Crystal  Space group  Functional  Largest altermagnetic splitting [eV]  Mean altermagnetic splitting [eV]  Lead of the best altermagnetic order over the best other [meV per magnetic atom]
Co2VO5  Cc  r2SCAN+U  0.39  0.075  0.4
Fe12V5O26(PO4)  C2  r2SCAN+U  0.16  0.033  10.7
Ti3O5  C2/c  r2SCAN+U  0.34  0.089  1.8
CeCoInCl6  Pc  r2SCAN+U  0.10  0.024  0.7
V3SiO6  I4_1/amd  r2SCAN+U  0.03  0.003  3.4
Mo2O5  C2/c  r2SCAN+U  0.85  0.279  0.5
orthorhombic LaTiO3  Pnma  r2SCAN+U  0.03  0.010  2.2
LuSc3Mo2N6  C222  r²SCAN  0.30  0.038  28.2
CuFeTaO4F2  Pna2_1  r2SCAN+U  0.11  0.016  4.5
Ni5GeO4(BO3)2  Pnma  r2SCAN+U  0.06  0.006  2.1
Mg4Ni2GeO8  I4/mmm  r2SCAN+U  0.58  0.065  29.1
LaFeN2  I-42d  r²SCAN  0.24  0.058  101.5
BaCoO2  C2  r²SCAN  0.10  0.024  0.0
MnGeO4  I41md  r²SCAN  0.38  0.080  0.0
Fe2O(O2)2  Imm2  r2SCAN+U  1.37  0.167  9.1
V2MoO4  Cc  r2SCAN+U  0.29  0.042  2.9
CoFe3V2O10  C2  r2SCAN+U  0.43  0.158  11.0
Ba4Mn2Ti2O11  P42/mmc  r²SCAN  0.88  0.336  0.0
Li2YMn2Zr2N6H  Cm  r²SCAN  0.30  0.069  17.5
MoAsO4  Cc  r2SCAN+U  0.51  0.091  -0.2
CoO  P4_2/mmc  r2SCAN+U  1.40  0.305  20.3
Fe3O4  Cc  r2SCAN+U  0.17  0.043  14.7
Ba3Mn3O7  Cc  r²SCAN  0.15  0.032  14.4
MnFeF6  C2/c  r2SCAN+U  0.21  0.065  1.7